Simulation summary

Calculations on an AB-type thermal ALD process (A = Ti(N(CH<sub>3</sub>)<sub>2</sub>)4, B = SiH<sub>3</sub>CH<sub>3</sub>) for TiSi<sub>2</sub> on Si-terminated TiSi<sub>2</sub>(111) in the C54 structure (doses: 10 Pa for 2 s then 100 Pa for 10 s, with 5 s purges) with a mean-field microkinetic model on optB88-vdW//rev-vdW-DF2 (worse than guessing on published processes) (remark: this model missed its lab check; growth from the precursor alone may be false; the model has no sink for the precursor's carbon, so any that stays limits growth; saturation is unsure, as dense layers rebuild the surface; no growth of TiSi2, with solid C favoured; that may be false, as this functional puts deposition too far uphill; the precursor alone deposits more if its residues can form a compound) yield a net Si loading per cycle at T = 200 °C of 0.00 atoms/nm², a net Ti loading per cycle at T = 200 °C of 0.00 atoms/nm², a net Si loading per cycle at T = 400 °C of 0.00 atoms/nm² and a net Ti loading per cycle at T = 400 °C of 0.00 atoms/nm².
Calculations on thermal ALD of WSi2 on Si-terminated tetragonal WSi2(112) using WBr5 and then SiH3Cl (doses: 10 Pa for 2 s then 100 Pa for 10 s, with 5 s purges) with a mean-field microkinetic model on RPBE//rev-vdW-DF2 (worse than guessing on published processes) (remark: this model missed its lab check; growth from the precursor alone may be false; some by-products' volatility is assumed; saturation is unsure, as dense layers rebuild the surface; no growth of WSi2; that may be false, as this functional puts deposition too far uphill; not yet steady) yield a net Si loading per cycle at T = 100 °C of -0.077 atoms/nm², a net W loading per cycle at T = 100 °C of 0.00 atoms/nm², a net Si loading per cycle at T = 200 °C of -0.032 atoms/nm² and a net W loading per cycle at T = 200 °C of -0.016 atoms/nm².
Calculations on the thermal TiSi ALD cycle TiCl<sub>4</sub>/purge/SiH<sub>3</sub>Cl/purge on Si-terminated TiSi(210) (axes b < c < a) (doses: 10 Pa for 2 s then 100 Pa for 10 s, with 5 s purges) with a mean-field microkinetic model on rev-vdW-DF2 (worse than guessing on published processes) (remark: this model missed its lab check; no growth of TiSi; that may be false, as this functional puts deposition too far uphill) yield a net Si loading per cycle at T = 100 °C of 0.00 atoms/nm², a net Ti loading per cycle at T = 100 °C of 0.00 atoms/nm², a net Si loading per cycle at T = 200 °C of 0.00 atoms/nm², a net Ti loading per cycle at T = 200 °C of 0.00 atoms/nm², a net Si loading per cycle at T = 300 °C of 0.00 atoms/nm² and a net Ti loading per cycle at T = 300 °C of 0.00 atoms/nm².
With a mean-field microkinetic model on RPBE//rev-vdW-DF2 (worse than guessing on published processes), we obtain for thermal AB-cycle ALD of TaSi<sub>2</sub> (A = TaBr<sub>5</sub>, B = SiH<sub>3</sub>CH<sub>3</sub>) on Si-terminated TaSi<sub>2</sub>(10-12) (doses: 10 Pa for 2 s then 100 Pa for 10 s, with 5 s purges) (remark: this model missed its lab check; some by-products' volatility is assumed; saturation is unsure, as dense layers rebuild the surface; no growth of TaSi2, with solid SiC favoured; that may be false, as this functional puts deposition too far uphill) a net Si loading per cycle at T = 300 °C of 0.00 atoms/nm², a net Ta loading per cycle at T = 300 °C of 0.00 atoms/nm², a net Si loading per cycle at T = 400 °C of 0.00 atoms/nm² and a net Ta loading per cycle at T = 400 °C of 0.00 atoms/nm².